| Formula | Space group | Case | Functional | Remark | Result |
|---|---|---|---|---|---|
| α-W2La2O9 | - | - | vdW-DF2 | - | computed max. energy gap near E_F 3.148 eV; computed E_gap (HOMO-LUMO) 3.148 eV |
| orthorhombic CuAg7 | Cmmm | - | PET-OMat-S (machine-learned potential) | - | formation energy from the elements 0.0 eV atom⁻¹ |
| Al2NiIr2Ru3 | - | (110)-cut slab, about 8 Å thick (on the ordered crystal's own axes) | r²SCAN | - | work function Φ 5.0 eV |
| Nb5Si4 | P63/mcm | neutral Nb vacancy (7-fold site), 36-atom cell, Nb-rich | PET-MAD-S 1.6 (machine-learned potential) | - | formation enthalpy 1.6 eV |
| La2CaP | - | (11-20)-cut slab, about 8 Å thick (on the ordered crystal's own axes) | GGA-PBEsol | - | work function Φ 2.8 eV |
| monoclinic InAlGa6Se4S4 | Cm | - | rev-vdW-DF2 | - | electron effective mass m* 0.15 m_0 |
| cubic IrNbTaTi | F-43m | (110) slab, 11.2 Å film | BLYP | - | computed energy gap 0.0 eV |
| orthorhombic Zn7S3Se4 | Imm2 | - | Stillinger-Weber (force field) | - | B_0 76 GPa |
| orthorhombic BaO6Cl2 | Fdd2 | N-for-O substitution (N_O) (site 2 of 3), 1 in 24 | r²SCAN+D3(BJ) | - | substitution energy E_sub 4.4 eV |
| orthorhombic Cu11NiPt4 | Fmmm | Au-for-Cu substitution (Au_Cu) (site 5 of 5), 1 in 22 | r²SCAN | - | density of electronic states g(E) within roughly 0.4 eV on either side of the Fermi level 0.604 states/eV per atom |
| In5AgMg4 | - | (110)-cut slab, about 9 Å thick, with Sn for the outermost In | TM | - | work function Φ 3.9 eV |
| rhombohedral Al3In2P5 | R3m | (11-20) slab, 8.0 Å film | revTPSS | doubtful: it includes the strain energy of another functional's geometry | surface energy σ 0.7 J/m2 |
| Cd4ZnSeTe4 | R3m | (11-20) surface, 6.7 Å film | HSE | - | computed energy gap 2.3 eV |
| tetragonal Hf3Si2 | P4/mbm | Nb-for-Hf substitution (Nb_Hf) (6-fold site), 4.17% Nb | GGA-PBEsol | - | density of electronic states g(E) within roughly 0.4 eV on either side of the Fermi level 0.645 states/eV per atom |
| TiSiNbGe3 | C2 | (100) surface, 4.3 Å film | r²SCAN | - | avg. NN distance r_NN 2.604 Å; film thickness measured between the outermost atomic centers 2.953 Å; smallest interatomic separation 2.569 Å |
| SrSiAs2 | - | (110)-cut slab, about 10 Å thick (on the ordered crystal's own axes), with P for the outermost As | HLE16 | - | electron affinity (EA) 3.6 eV |